* amorphous SiO₂ with 4.1 OH/nm², reaction O-H* + Ru(tmm)(CO)3 → O-Ru(CO)3(tmm·H)* (Ru(tmm)(CO)3 = tricarbonyl(trimethylenemethane)ruthenium) at a full inhibitor layer of 1,2,4-triazole (bound by triazole + OH* → C2H2N3* + H2O; 3.4 per nm²), less one molecule per cell,, 1.45 nm² surface unit cell, gas-phase pressure of 10 Pa: transition-state theory on rev-vdW-DF2//r2SCAN+rVV10 (remark: not checked against measurements; one patch of a glass that a learned potential made; the slab has a lower form; with estimated vibrations) Arrhenius activation energy of the reaction from the adsorbed state at 250 °C 1.47 eV, log10(k/s⁻¹) from the adsorbed state at 250 °C -1.4, log10 of the reverse rate constant in s⁻¹ at 250 °C 3.5, log10 of the site-normalized forward reaction rate in s⁻¹ at 250 °C, treating the reaction as irreversible -10.0
* the aqueous oxidation of the Si-Ge bond of SiH(OH)2-GeH3 (a cluster model of SiGe) by HO2⁻, 3 further explicit waters, etchant at 1 mol/L, an alternative to the lowest path found, multistep oxidation: PBE0-D3(BJ)/SMD//B3LYP-D4 (remark: this method missed its lab check; ωB97M-V's barriers for Ge and SiGe are far above those from measured etch rates) Gibbs free energy barrier at 25 °C (largest rise from the reactants or any preceding minimum) 47.1 kJ mol⁻¹
* dissociation of SiCl₃N(C(CH₃)(NCH₃))(CH₃)* into Me-amd* and SiCl₃* on the Ni-terminated δ-Ni₂Si(100) surface (axes b < a < c), Me-amd: N,N'-dimethylacetamidinate: harmonic transition-state theory on optB88-vdW//rev-vdW-DF2 (remark: the same calculation in rev-vdW-DF2 missed its lab check on barriers; DFT didn't follow the whole path; further bonds break past the saddle) log10 k_b (s⁻¹ per site, unit coverages) at 300 °C -0.8, log10 of the reactive sticking probability at 300 °C 0.0
* boron adatom on ruthenium (0001): RPBE (remark: the same calculation in r2SCAN+rVV10 missed its lab check on barriers) lowest-barrier direction's hop activation energy 0.496 eV